{"formula": "Fr2NaLi3P2", "sg": "Pm", "xc": "PBEsol", "transverse speed of sound in a polycrystal [km/s]": 1.502, "elastic Debye temperature [K]": 166.6}
{"formula": "orthorhombic Pb2SBr2", "sg": "Cmcm, #63", "xc": "r2SCAN+rVV10", "lattice constant a [Å]": 4.233, "lattice constant b [Å]": 14.14, "lattice constant c [Å]": 10.36, "density [g/cm³]": 6.496, "mean distance to the nearest neighbour [Å]": 2.890, "mean spacing of the layers [Å]": 7.068}
{"formula": "tetragonal Hf3Pd12Ag", "sg": "P4/mmm, #123", "case": "neutral Ag-on-Hf antisite (Ag_Hf) (site 1 of 2), 32-atom cell, from the pure elements", "xc": "r2SCAN", "formation energy [eV]": 3.66}
{"formula": "hexagonal Hf2Zr7(10-10) surface", "sg": "P-62m, #189", "case": "7.5 Å film", "xc": "r2SCAN", "work function [eV]": 4.11}
{"formula": "RuBiAs", "sg": "P21/c", "case": "(001) surface, 9.0 Å film", "xc": "PET-MAD-S 1.6 (machine-learned potential)", "surface energy [J/m²]": 1.16}
{"formula": "rhombohedral RhTeS2(11-20) surface", "sg": "R-3m, #166", "case": "3.5 Å film", "xc": "GAM", "remark": "doubtful: it includes the strain energy of another functional's geometry", "surface energy [J/m²]": 0.25}
{"formula": "ZrTaSi", "sg": "P-62m", "xc": "HSE06", "volume [Å³ per atom]": 17.8}
{"formula": "monoclinic TeO2", "sg": "C2/c, #15", "case": "vanadium atom occupying a Te lattice site, 1 in 8", "xc": "PBEsol+DMFT", "largest lasting moment of a d shell in the paramagnet [μB]": 1.011, "largest instantaneous moment of a d shell [μB]": 1.563}
{"formula": "NaBaScSi2O7", "sg": "P21/m", "case": "N substituting for O (site 1 of 5), 1 in 14", "xc": "AM05", "net spin moment of the cell [μB]": 1, "largest spin moment on one atom [μB]": 0.479}
{"formula": "trigonal Zr6PdSn2", "sg": "P31m, #157", "case": "neutral Sn interstitial (Sn_i), 27-atom cell", "xc": "r2SCAN-L", "density of states within about 0.4 eV of the Fermi level [states/eV per atom]": 0.820}
{"formula": "hexagonal close-packed Ru", "case": "vanadium at a substitutional site, 6.25% V", "xc": "r2SCAN", "lattice constant a [Å]": 2.702, "lattice constant c [Å]": 4.260, "mean distance from the doped site to its 12 nearest neighbours [Å]": 2.666, "change in volume per atom [%]": -0.175}
{"formula": "orthorhombic WRh2(010) surface", "sg": "Pnma, #62", "case": "4.3 Å film", "xc": "r2SCAN", "work function [eV]": 4.96}
{"formula": "orthorhombic ordered Mg0.4Cd0.6S0.2Te0.8(100) surface", "sg": "Imm2, #44", "case": "9.0 Å film", "xc": "PBEsol", "electron affinity [eV]": 3.74}
{"formula": "trigonal Hf3SnSSe7", "sg": "P3m1, #156", "case": "neutral Sn-on-Hf antisite (Sn_Hf) (site 3 of 3), 36-atom cell, from the pure elements", "xc": "r2SCAN+rVV10", "remark": "doubtful: it includes the strain energy of another functional's geometry", "formation energy [eV]": 3.82}
{"formula": "orthorhombic MgSc5Ni6", "sg": "Immm, #71", "xc": "PET-OMat-S (machine-learned potential)", "shear modulus (Hill average) [GPa]": 40.65, "Young's modulus (Hill average) [GPa]": 107.5, "highest zone-centre vibration of the computed cell [cm⁻¹]": 274.9, "Poisson's ratio (Hill average)": 0.323, "longitudinal speed of sound in a polycrystal [km/s]": 5.393, "transverse speed of sound in a polycrystal [km/s]": 2.760}
{"formula": "trigonal Sr2Ag6In", "sg": "P-3m1, #164", "xc": "PET-MAD-S 1.6 (machine-learned potential)", "shear modulus (Hill average) [GPa]": 12.40, "Young's modulus (Hill average) [GPa]": 34.55, "elastic constant C11 [GPa]": 67.83, "elastic constant C12 [GPa]": 39.60, "elastic constant C13 [GPa]": 50.74, "elastic constant C33 [GPa]": 72.86}
{"formula": "monoclinic ordered GaSe0.25S0.75", "sg": "C2/m, #12", "xc": "r2SCAN+D3(BJ)", "lattice constant a [Å]": 15.83, "lattice constant b [Å]": 3.633, "lattice constant c [Å]": 12.57}
{"formula": "rhombohedral Sc2BiSe(10-10) surface", "sg": "R-3m, #166", "case": "4.6 Å film", "xc": "r2SCAN", "density of states within about 0.2 eV of the Fermi level [states/eV per atom]": 0.487}
{"formula": "monoclinic ScSbO4", "sg": "P21/c, #14", "xc": "HSE06+BSE", "reflectance at 589 nm [%]": 12.11, "refractive index at 589 nm": 2.067}
{"formula": "K2RbTlCd2Si2S8", "sg": "P222", "xc": "HSE06", "mean distance from Rb to its 14 nearest neighbours [Å]": 3.551}
{"formula": "monoclinic SnSi6Ge7", "sg": "Cm, #8", "case": "Bi atom occupying a Ge lattice site (Bi_Ge) (site 7 of 7), 1 in 21", "xc": "PET-OMAD-S (machine-learned potential)", "substitution energy [eV]": 1.30}
{"formula": "trigonal CdHg5Se6", "sg": "P31m, #157", "xc": "r2SCAN", "formation energy [eV per atom]": -0.32}
{"formula": "tetragonal TiCoCu2", "sg": "P4/mmm, #123", "xc": "PBEsol", "volume [Å³ per atom]": 11.9}
{"formula": "tetragonal Cu5SnAs", "sg": "P4/mmm, #123", "case": "neutral As monovacancy (V_As), 28-atom cell, from the pure elements", "xc": "PET-OMat-S (machine-learned potential)", "formation energy [eV]": 1.29}